Task: estimate the HSE06 result for a Nb-on-Si substitution (site 1 of 2) in two-layer pseudowollastonite (CaSiO3) (1 out of 6) (remark: doubtful: two programs disagree under PBEsol).
Answer: largest spin moment on one atom 0.457 μB

Q: What does mBEEF give for the (10-10) surface of NiAs-type NbS [P63/mmc] (14.1 Å film) (remark: doubtful: it includes the strain energy of another functional's geometry)?
A: The surface energy is 0.66 J/m².

Q: What does r²SCAN give for the (11-20) surface of Pt2NiAgAl6 [P3m1] (6.3 Å film)?
A: The mean distance to the nearest neighbour is 2.481 Å, the distance between the film's outermost nuclei is 4.366 Å and the shortest distance between two atoms is 2.359 Å.

Task: estimate the r2SCAN+D3(BJ) result for a (010)-oriented SnGe3 surface [Imm2, orthorhombic] (13.7 Å thick hydrogen-passivated film).
Answer: work function 4.29 eV

Q: What does r²SCAN give for the (010) surface of Ti3Ir2CuGaAl2 [Amm2] (18.6 Å film)?
A: The density of states within about 0.2 eV of the Fermi level is 0.523 states/eV per atom.

Q: What does PBEsol give for the (110) surface of HfRuCoAl [F-43m] (4.3 Å film)?
A: The computed band gap is 0.00 eV.

Q: What does r2SCAN+rVV10 give for a Zr-on-La substitution in La2FeSnO6 [R-3, rhombohedral] (1 out of 6) (remark: not the ground state; doubtful: it includes the strain energy of another functional's geometry)?
A: The substitution energy is 1.42 eV.

Q: What does r²SCAN give for Ti7RhAl4C4 [Aem2, orthorhombic] (two widely spaced dopants)?
A: The density of states within about 0.4 eV of the Fermi level is 0.548 states/eV per atom and the interaction energy of the pair (negative for attraction) is 0.202 eV.